First-principles data

compound & symmetry & case & functional & remark & result \\
\hline
(101) face of alpha-cristobalite SiO$_{2}$ carrying 4.9 hydroxyls per square nanometre as single silanols & - & adsorbed product of the step O-Zr(NMe2)3* → O-ZrH(NMe2)2* + MeN=CH2 (earlier: Zr(NMe2)4 binds at O-H and loses NMe2 as HNMe2), areal coverage of 0.61 per square nanometer & r2SCAN on r2SCAN+rVV10 geometries & the product may have lower forms & adsorbate-induced VL shift vs. the surface before adsorption -0.44 eV \\
beta-Ga2O3 & C2/m & Ni on Ga's site, on the Ga site with 6 O neighbours at a mean 2.00 Å, net spin 1 μB at charge 0 and 2 μB at charge -1 & r2SCAN & the host also self-traps holes; such energies were too low in their lab check & vertical optical emission energy, defect to valence band, charge -1 before capture 0.49 eV; vertical optical transition energy for hole ionization at q = 0 2.40 eV \\